Simulation summary

Calculations on monoclinic TiSnSe4 [No. 10] with r²SCAN+rVV10 (remark: has imaginary modes; without LO-TO splitting) yield a maximum zone-center phonon frequency (no LO-TO splitting) of 275 1/cm. Calculations on Cs2AsOF5 [I4mm] with DFT (r2SCAN) (remark: without LO-TO splitting) yield a maximum zone-center phonon frequency (no LO-TO splitting) of 870 1/cm. With r²SCAN+rVV10, we obtain for triclinic Cs2Hg3Sn2S8 [No. 2] (remark: without LO-TO splitting) a maximum zone-center phonon frequency (no LO-TO splitting) of 355 1/cm. Calculations on Cu6GeMoS8 [P63mc] with DFT (r2SCAN) (remark: without LO-TO splitting) yield a maximum zone-center phonon frequency (no LO-TO splitting) of 443 1/cm.